We ran DFT-r2SCAN on orthorhombic Ag<sub>2</sub>Ta<sub>3</sub>TeS<sub>6</sub> (Amm2, #38) and found that its color coordinate L* is 64, its redness (a*) is 4, its CIELAB b* (+ yellow, − blue) is -5 and its CIELAB chroma C* is 6. We ran DFT-r2SCAN on rhombohedral NiPd<sub>2</sub>Ge<sub>4</sub> (R-3m, #166) and found that its d<sub>NN</sub>(Ni–Ge) is 2.45 Å and its d<sub>NN</sub>(Pd–Ge) is 2.51 Å.